{"compound": "InGaZnO4 in non-crystalline form", "system": "reaction In-O + NH3 → In-NH2 + H-O of one molecule with one In-O bond, one scissile bond of 2.12 Å picked for a low-energy TS, attacked In centre bearing 6 O, departing O bearing 1 Zn and 2 In at 116° and 138° to the scissile bond", "method": "r²SCAN+rVV10", "remark": "this method missed its lab check on reaction energies; a learned potential made the glass; other bonds change too; the search is unsure in glasses with a metal", "ΔG_rxn (25 °C, each gas at 1 bar) [eV]": 0.97, "ΔG_rxn (400 °C, each gas at 1 bar) [eV]": 1.63, "ΔG_rxn (900 °C, each gas at 1 bar) [eV]": 2.45}
{"compound": "Nb2O5 in non-crystalline form", "system": "reaction Nb-O + HCl → Nb-Cl + H-O of one molecule with one Nb-O bond, one typical bond, r = 1.9 Å, θ(Nb–O–Nb) = 106°/131° to it, nearest neighbors of attacked Nb: 6 O, of leaving O: 3 Nb", "method": "r²SCAN+rVV10", "remark": "this method missed its lab check on reaction energies; a learned potential made the glass; other bonds change too; the search is unsure in glasses with a metal; the molecule falls apart with no barrier; the attacked bond doesn't fully break; includes a lasting rearrangement of the glass", "ΔG_rxn (25 °C, each gas at 1 bar) [eV]": 0.80, "ΔG_rxn (400 °C, each gas at 1 bar) [eV]": 1.40, "ΔG_rxn (900 °C, each gas at 1 bar) [eV]": 2.17}